DFT results

PBEsol+D3(BJ) gives a Na atom occupying a Ba lattice site in ordered Ba0.5Ca0.5F2 (R-3m) (1 out of 4) a net magnetic moment of the simulation cell (spin only) of 1 Bohr magnetons and a highest spin moment of any atom of 0.191 Bohr magnetons.
AM05 predicts that the (10-10) surface of TiZr2N3 (P-3m1) (11.0 Å film) has a mean density of states in a window of roughly ±0.2 eV centred on EF of 0.379 states/eV per atom.
r²SCAN predicts that a neutral Y vacancy in YIn3N4 (Pm-3m) (32-atom cell) has a mean density of states in a window of roughly ±0.4 eV centred on EF of 0.561 states/eV per atom.
HSEsol gives a two-dimensional (2D) nanosheet of SnSSe (P6_3mc) (layer count 2) a calculated minimum direct band gap of 1.855 eV.
DFT-LDA gives a thin (10-10)-oriented layer of Ta2NbN3 (thickness ≈ 9 Å, indices referred to the ordered cell, C substituted for the outermost N) a calculated E_gap of 0.00 eV.
PW91 gives a Ga atom occupying a Zn lattice site (site 1 of 2) in ordered Mg0.5Zn0.5O (P3m1) (doped with 25% gallium) a calculated E_LUMO − E_HOMO of 0.000 eV.
DFT-LDA predicts that Ge2SeTe (Cm) (remark: doubtful: it includes the strain energy of another functional's geometry) has an E_f of -0.17 eV atom⁻¹.
In experiments on V (bcc, Im-3m), the mean surface energy is 2.5 J/m². GGA-PBEsol gives the vanadium(110) surface (Im-3m) (slab thickness = 10.5 Å) a γ_surf of 2.69 J/m².
MACE-MPA-0 (machine-learned potential) gives YScTaNbO8 (P2) a G_VRH of 46.82 GPa, an E_Hill of 126.0 GPa, a largest normal-mode wavenumber at the simulation cell's Brillouin-zone center of 783.0 cm⁻¹, an alloy formation enthalpy from the P2 parent compounds YScTa2O8 and YScNb2O8 of 0.231 meV atom⁻¹, a Voigt-Reuss-Hill Poisson ratio ν_VRH of 0.345 and a polycrystalline longitudinal sound velocity of 5.808 km s⁻¹.
GGA-PBE predicts that the ordered PtGe0.5Si0.5(100) surface (Pmn2_1) (slab thickness = 7.3 Å) has an E_vac − EF of 4.76 eV.
PET-OMat-S+D3(BJ) (machine-learned potential) gives YScInN3 (C2/m) an E_f of -1.26 eV atom⁻¹.
SCAN gives the (010) surface of MgZn2S3 (Cm) (17.2 Å film) a valence band maximum below the vacuum level of 6.21 eV.
GGA-PBE gives NbVO5 (Cm) a calculated minimum direct band gap of 1.965 eV.
WC predicts that the orthorhombic platinum silicide(001) surface (slab thickness = 12.0 Å) has a mean density of states in a window of roughly ±0.2 eV centred on EF of 0.300 states/eV per atom.
GGA-PBEsol predicts that In substituting for Al in Y2AlSi2 (Immm) (25% In) has a mean density of states in a window of roughly ±0.4 eV centred on EF of 0.420 states/eV per atom.
GGA-PBE predicts that CdZn4STe4 (Imm2) has an electron band mass of 0.08 mₑ.